DFT results

α-cristobalite SiO2(101) slab bearing 4.9 single silanols (≡Si-OH) per square nanometer of surface, band of the Si-O stretch of OH bonded to Si (mixed with the motion of the slab's own bonds; 3 modes per cell) at the reacting site after the step O-H* + SiMe3(NMe2) → O-SiMe3* + HNMe2, in-plane cell area of 1.6 nm²; rev-vdW-DF2 (remark: such values missed their lab check in r2SCAN+rVV10; the product may have lower forms); harmonic band position averaged over modes with intensities as weights: 943 cm⁻¹
(0001) surface of β-Si3N4 bearing 6.0 NH2 and 6.0 NH per square nanometer, band of the N-H stretch of hydrogen-bonded NH2 bonded to Hf and Si (one mode per cell) at the reacting site before the step N-HfCl3* + NH3 → N-HfCl2(NH2)* + HCl (earlier: HfCl4 binds at N-H and loses Cl as HCl), in-plane cell area of 1.5 nm²; r2SCAN+rVV10 (remark: such values missed their lab check in r2SCAN+rVV10); harmonic vibrational frequency: 3320 cm⁻¹; harmonic band position after H → D exchange: 2412 cm⁻¹
otherwise H-passivated (110) surface of Si, band of the Si-H stretch of SiH bonded to three Si (one mode per cell) at the reacting site after the step Si2H6(g) → SiH3* + SiH3* (at two bonded surface atoms (bare Si and bare Ge)), in-plane cell area of 1.3 nm²; rev-vdW-DF2 (remark: the product may have lower forms); harmonic vibrational frequency: 2096 cm⁻¹